Computed values

r²SCAN predicts that W2TaBiO10 (space group Amm2) has an electric field gradient (EFG) Vzz at bismuth nuclei of -68.8 ×10²¹ V/m², a η of the EFG at Bi of 0.91, a size of the Bi NMR quadrupolar coupling CQ of 702 MHz, a highest pure quadrupole resonance frequency of bismuth of 109 MHz, an electric field gradient (EFG) Vzz at tantalum nuclei of -29.5 ×10²¹ V/m² and a η of the EFG at Ta of 0.58.
r²SCAN gives Zr2IrGa (space group P21/m) an electric field gradient (EFG) Vzz at gallium nuclei of 9.14 ×10²¹ V/m², a η of the EFG at Ga of 0.30, a size of the Ga NMR quadrupolar coupling CQ of 37.8 MHz and a highest pure quadrupole resonance frequency of gallium of 19.2 MHz.
r²SCAN gives In6Ti5Hf (space group Immm) an electric field gradient (EFG) Vzz at hafnium nuclei of 10.2 ×10²¹ V/m², a η of the EFG at Hf of 0.33, a size of the Hf NMR quadrupolar coupling CQ of 828 MHz and a highest pure quadrupole resonance frequency of hafnium of 175 MHz.
r²SCAN gives V4GeC2S (space group P-6m2) an electric field gradient (EFG) Vzz at germanium nuclei of -17.4 ×10²¹ V/m², a η of the EFG at Ge of 0.00, a size of the Ge NMR quadrupolar coupling CQ of 82.3 MHz, a highest pure quadrupole resonance frequency of germanium of 13.7 MHz, an electric field gradient (EFG) Vzz at carbon nuclei of 0.38 ×10²¹ V/m² and a η of the EFG at C of 0.00.
r²SCAN gives Ga2Pt8Fe (space group C2/m) an electric field gradient (EFG) Vzz at iron nuclei of -4.13 ×10²¹ V/m², a η of the EFG at Fe of 0.06, an electric field gradient (EFG) Vzz at gallium nuclei of -5.76 ×10²¹ V/m², a η of the EFG at Ga of 0.38, a size of the Ga NMR quadrupolar coupling CQ of 23.8 MHz and a highest pure quadrupole resonance frequency of gallium of 12.2 MHz.
r2SCAN+U predicts that NpLi6RbO6 (space group R-3m) has an electric field gradient (EFG) Vzz at rubidium nuclei of 0.93 ×10²¹ V/m², a η of the EFG at Rb of 0.14, a size of the Rb NMR quadrupolar coupling CQ of 2.99 MHz, a highest pure quadrupole resonance frequency of rubidium of 1.50 MHz, an electric field gradient (EFG) Vzz at lithium nuclei of 0.23 ×10²¹ V/m² and a η of the EFG at Li of 0.17.
r2SCAN+rVV10 predicts that RbCsAs2P (space group Fmmm) has an electric field gradient (EFG) Vzz at phosphorus nuclei of -7.15 ×10²¹ V/m² and a η of the EFG at P of 0.88.
r²SCAN gives In4AgCu (space group I4/mcm) an electric field gradient (EFG) Vzz at copper nuclei of -1.14 ×10²¹ V/m², a η of the EFG at Cu of 0.00, a size of the Cu NMR quadrupolar coupling CQ of 6.07 MHz, a highest pure quadrupole resonance frequency of copper of 3.04 MHz, an electric field gradient (EFG) Vzz at silver nuclei of -4.22 ×10²¹ V/m² and a η of the EFG at Ag of 0.00.
r²SCAN predicts that Hf4TiZn (space group P4/mmm) has an electric field gradient (EFG) Vzz at titanium nuclei of 0.25 ×10²¹ V/m², a η of the EFG at Ti of 0.00, a size of the Ti NMR quadrupolar coupling CQ of 1.48 MHz, a highest pure quadrupole resonance frequency of titanium of 0.317 MHz, an electric field gradient (EFG) Vzz at zinc nuclei of -1.49 ×10²¹ V/m² and a η of the EFG at Zn of 0.00.
r2SCAN+U gives ZnFe2P2O8 (space group C2/c) an electric field gradient (EFG) Vzz at zinc nuclei of 3.35 ×10²¹ V/m², a η of the EFG at Zn of 0.70, a size of the Zn NMR quadrupolar coupling CQ of 9.87 MHz and a highest pure quadrupole resonance frequency of zinc of 2.75 MHz.
r²SCAN gives GaHfSc2C (space group P4/mmm) an electric field gradient (EFG) Vzz at carbon nuclei of -0.40 ×10²¹ V/m² and a η of the EFG at C of 0.00.
r²SCAN gives Zr2Na4Si3O12 (space group R-3c) an electric field gradient (EFG) Vzz at zirconium nuclei of 3.99 ×10²¹ V/m², a η of the EFG at Zr of 0.00, a size of the Zr NMR quadrupolar coupling CQ of 17.0 MHz, a highest pure quadrupole resonance frequency of zirconium of 5.09 MHz, an electric field gradient (EFG) Vzz at silicon nuclei of 0.88 ×10²¹ V/m² and a η of the EFG at Si of 0.53.